Calculated properties

formula, case, method, remark, quadrupole coupling C_Q of ²H [MHz], field-gradient asymmetry η
amorphous InGaZnO4 generated with a cooling rate of 3 K/ps, "H atom (of a hydroxyl; nearest O at 1.017 and 1.54 Å; its O has Ga at 1.84 Å (which has 4 O), Ga at 1.99 Å (3 O)) at interstitial H (charge -1; as a hydroxyl; nearest metals Ga at 2.4 Å, Ga at 2.4 Å, Zn at 2.5 Å, In at 3.1 Å and In at 3.2 Å)", r2SCAN meta-GGA, "such values missed their lab check, which had only other elements; a learned potential made the glass; metals trap two of the electrons, and in HSE06 such forms are almost never as stable as charge +1; includes a lasting rearrangement of the glass", 0.159, 0.09